Formula  Space group  System  Theory  Cell volume per atom [A^3/atom]
trigonal MoW2  No. 164  -  PBE  15.9
Y3GaN4  R-3m  -  SevenNet-0 (machine-learned potential)  13.5
InAl2P3  P3m1  -  PET-OMat-S (machine-learned potential)  22.6
hexagonal Co3Ti3Ge2Si  No. 174  (0001) biaxial strain, ε = +1%  PBEsol  13.2
tetragonal SnTi2Pb3O9  No. 99  (100) biaxial strain, ε = +2%  PBEsol  13.2
monoclinic Ti2ZrHfS8  No. 6  -  PBE  19.2
Cu3Al3N2F6  P-4m2  at 8 GPa  PBE  10.1
hexagonal Al2BN3  No. 186  under 12 GPa  PET-MAD-S 1.6 (machine-learned potential)  8.5